Calculated properties

yttrium manganese gallium carbide (YMn2Ga2C) in P4/mmm, ε_[100] = -3%, uniaxial
functional: HISS
net magnetic moment: 1.01 μB/atom

rubidium vanadium fluoride (Rb2VF4) in I4/mmm, under biaxial strain of +1% in the (001) plane
functional: DFT-PBEsol
net magnetic moment: 0.00 μB/atom

WMnMoAl intermetallic in F-43m
functional: DFT (LDA)
net magnetic moment: 0.37 μB/atom

Pt2Pd2Co3Ni intermetallic in C2/m
functional: DFT-PBEsol
net magnetic moment: 0.98 μB/atom

MgTi2Cu3 intermetallic in P4/mmm
functional: DFT-PBEsol
net magnetic moment: 0.20 μB/atom

MnFeZnAl3 intermetallic in I4/mmm
functional: AM05
net magnetic moment: 0.26 μB/atom

nickel nitride (Ni4N) in Pm-3m, under biaxial strain of -1.6% in the (001) plane
functional: DFT (LDA)
net magnetic moment: 0.20 μB/atom

D019 Fe3Ga in P6_3/mmc
functional: r2SCAN+SOC
net magnetic moment: 1.79 μB/atom

FeGa intermetallic in Pm-3m
functional: hybrid DFT (HSE06)
remark: doubtful: the run may have ended in a false, metastable or unconverged electronic or spin state
net magnetic moment: 1.43 μB/atom

NbCo5 intermetallic in P-62m
functional: DFT-PBEsol
net magnetic moment: 0.68 μB/atom

VWSe3Te in P3m1
functional: DFT (LDA)
net magnetic moment: 0.12 μB/atom

Mn3Sn intermetallic in P4mm
functional: DFT (r2SCAN)
net magnetic moment: 0.00 μB/atom